{"compound": "wurtzite AlN", "space_group": "P63mc", "system": "Zr on Al's site, charge -1, spin 1, about C3v symmetry, nucleus: Al with 4 N at 1.83 to 1.90 Å, 3.2 Å from the atom with the most spin, mean of 6 alike", "method": "PBEsol on HSE06 geometries", "remark": "the isotropic part lacks core polarization", "isotropic component of the aluminum-27 hyperfine interaction [MHz]": 10.6, "²⁷Al dipolar hyperfine coupling b (A_∥ = a_iso + 2b) [MHz]": 0.55}